DFT results

RbTl3Br4 (Pm-3m), gap: HSE06
functional: the Bethe-Salpeter equation (on r2SCAN's bands, from HSE06's gap)
first bright exciton energy (based on the HSE06 gap): 2.58 eV

RbCaRhH6 (F-43m)
functional: DFT-r2SCAN
differential Raman cross-section per unit volume of the most intense peak between 1800 and 2800 cm⁻¹: 469.5 10⁻⁹ per cm and steradian